First-principles data

unsupported 6-cation-layer HfO2 (100) slab cleaved from the cubic Fm-3m phase, after adsorption of 1 H2O per 25 Å² on each of the two surfaces
functional: HSE06 on r2SCAN+rVV10 geometries
remark: not checked against measurements; the film left that phase as it relaxed, and what it became depends on the search; sensitive to the arrangement of H
magnitude of the difference between its faces' vacuum levels: 0.00 eV